DFT results

Q: What does collision-limit rate theory on PBE0-D3(BJ)//ωB97X-D3(BJ) give for the bimolecular gas-phase exchange ZrCl₄ + AlI₃ → ZrCl₃I + AlClI₂ (remark: not checked against measurements; no saddle was found, and the real rate may be far lower)?
A: The base-10 logarithm of an upper limit to the limiting high-pressure rate constant k_∞ in cm³ molecule⁻¹ s⁻¹ at 100 °C is -9.9, the base-10 logarithm of an upper limit to the limiting high-pressure rate constant k_∞ in cm³ molecule⁻¹ s⁻¹ at 200 °C is -9.8, the base-10 logarithm of an upper limit to the limiting high-pressure rate constant k_∞ in cm³ molecule⁻¹ s⁻¹ at 300 °C is -9.8 and the base-10 logarithm of an upper limit to the limiting high-pressure rate constant k_∞ in cm³ molecule⁻¹ s⁻¹ at 400 °C is -9.7.

Task: estimate the collision-limit rate theory on PBE0-D3(BJ)//ωB97X-D3(BJ) result for the bimolecular gas-phase exchange ScCl₃ + Zn(C₂H₅)₂ → Sc(C₂H₅)Cl₂ + Zn(C₂H₅)Cl (remark: not checked against measurements; no saddle was found, and the real rate may be far lower).
Answer: base-10 logarithm of an upper limit to the limiting high-pressure rate constant k_∞ in cm³ molecule⁻¹ s⁻¹ at 100 °C -13.7, base-10 logarithm of an upper limit to the limiting high-pressure rate constant k_∞ in cm³ molecule⁻¹ s⁻¹ at 200 °C -12.6, base-10 logarithm of an upper limit to the limiting high-pressure rate constant k_∞ in cm³ molecule⁻¹ s⁻¹ at 300 °C -12.0 and base-10 logarithm of an upper limit to the limiting high-pressure rate constant k_∞ in cm³ molecule⁻¹ s⁻¹ at 400 °C -11.5

Task: estimate the collision theory for hard spheres 5 Å across result for the bimolecular gas-phase exchange MoCl₄ + AlH(CH₃)₂ → MoHCl₃ + Al(CH₃)₂Cl (remark: not checked against measurements; no saddle was found, and the real rate may be far lower).
Answer: base-10 logarithm of an upper limit to the limiting high-pressure rate constant k_∞ in cm³ molecule⁻¹ s⁻¹ at 100 °C -9.5, base-10 logarithm of an upper limit to the limiting high-pressure rate constant k_∞ in cm³ molecule⁻¹ s⁻¹ at 200 °C -9.4, base-10 logarithm of an upper limit to the limiting high-pressure rate constant k_∞ in cm³ molecule⁻¹ s⁻¹ at 300 °C -9.4 and base-10 logarithm of an upper limit to the limiting high-pressure rate constant k_∞ in cm³ molecule⁻¹ s⁻¹ at 400 °C -9.4

Task: estimate the collision-limit rate theory on CCSD(T)//ωB97X-D3(BJ) result for the gas-phase protolysis AlCl3 + CH3OH → Al(CH3O)Cl2 + HCl (remark: the same calculation in ωB97M-V missed its lab check on rates; no saddle was found, and the real rate may be far lower; the pair may be trapped as a complex).
Answer: base-10 logarithm of an upper limit to the limiting high-pressure rate constant k_∞ in cm³ molecule⁻¹ s⁻¹ at 100 °C -11.4, base-10 logarithm of an upper limit to the limiting high-pressure rate constant k_∞ in cm³ molecule⁻¹ s⁻¹ at 200 °C -11.0, base-10 logarithm of an upper limit to the limiting high-pressure rate constant k_∞ in cm³ molecule⁻¹ s⁻¹ at 300 °C -10.7 and base-10 logarithm of an upper limit to the limiting high-pressure rate constant k_∞ in cm³ molecule⁻¹ s⁻¹ at 400 °C -10.5

Task: estimate the collision theory for hard spheres 5 Å across result for the gas-phase abstraction Cu(iPr-amd) + OH → Cu(CH3CH(CH3)NC(CH3)NC(CH3)CH3) + H2O (iPr-amd: N,N'-diisopropylacetamidinate) (remark: not checked against measurements; no saddle was found, and the real rate may be far lower; the pair may be trapped as a complex).
Answer: base-10 logarithm of an upper limit to the limiting high-pressure rate constant k_∞ in cm³ molecule⁻¹ s⁻¹ at 100 °C -9.3, base-10 logarithm of an upper limit to the limiting high-pressure rate constant k_∞ in cm³ molecule⁻¹ s⁻¹ at 200 °C -9.2, base-10 logarithm of an upper limit to the limiting high-pressure rate constant k_∞ in cm³ molecule⁻¹ s⁻¹ at 300 °C -9.2 and base-10 logarithm of an upper limit to the limiting high-pressure rate constant k_∞ in cm³ molecule⁻¹ s⁻¹ at 400 °C -9.1

Task: estimate the collision theory for hard spheres 5 Å across result for the bimolecular gas-phase exchange Al(CH₃)₂Cl + AlI₃ → Al(CH₃)ClI + Al(CH₃)I₂ (remark: not checked against measurements; no saddle was found, and the real rate may be far lower).
Answer: base-10 logarithm of an upper limit to the limiting high-pressure rate constant k_∞ in cm³ molecule⁻¹ s⁻¹ at 100 °C -9.6, base-10 logarithm of an upper limit to the limiting high-pressure rate constant k_∞ in cm³ molecule⁻¹ s⁻¹ at 200 °C -9.5, base-10 logarithm of an upper limit to the limiting high-pressure rate constant k_∞ in cm³ molecule⁻¹ s⁻¹ at 300 °C -9.5 and base-10 logarithm of an upper limit to the limiting high-pressure rate constant k_∞ in cm³ molecule⁻¹ s⁻¹ at 400 °C -9.5

Q: What does collision-limit rate theory on PW6B95-D3(BJ)//ωB97X-D3(BJ) give for the bimolecular gas-phase exchange NbF₅ + AlCl₃ → NbClF₄ + AlCl₂F (remark: not checked against measurements; no saddle was found, and the real rate may be far lower; the pair may be trapped as a complex)?
A: The base-10 logarithm of an upper limit to the limiting high-pressure rate constant k_∞ in cm³ molecule⁻¹ s⁻¹ at 100 °C is -9.7, the base-10 logarithm of an upper limit to the limiting high-pressure rate constant k_∞ in cm³ molecule⁻¹ s⁻¹ at 200 °C is -9.6, the base-10 logarithm of an upper limit to the limiting high-pressure rate constant k_∞ in cm³ molecule⁻¹ s⁻¹ at 300 °C is -9.6 and the base-10 logarithm of an upper limit to the limiting high-pressure rate constant k_∞ in cm³ molecule⁻¹ s⁻¹ at 400 °C is -9.6.

Q: What does collision-limit rate theory on r²SCAN-D4//ωB97X-D3(BJ) give for the gas-phase protolysis Pt(acac)2 + CH3OH → Pt(CH3O)(acac) + Hacac (Hacac: acetylacetone (enol), acac: acetylacetonate) (remark: the same calculation in ωB97M-V missed its lab check on rates; no saddle was found, and the real rate may be far lower)?
A: The base-10 logarithm of an upper limit to the limiting high-pressure rate constant k_∞ in cm³ molecule⁻¹ s⁻¹ at 100 °C is -34.0, the base-10 logarithm of an upper limit to the limiting high-pressure rate constant k_∞ in cm³ molecule⁻¹ s⁻¹ at 200 °C is -28.2, the base-10 logarithm of an upper limit to the limiting high-pressure rate constant k_∞ in cm³ molecule⁻¹ s⁻¹ at 300 °C is -24.3 and the base-10 logarithm of an upper limit to the limiting high-pressure rate constant k_∞ in cm³ molecule⁻¹ s⁻¹ at 400 °C is -21.7.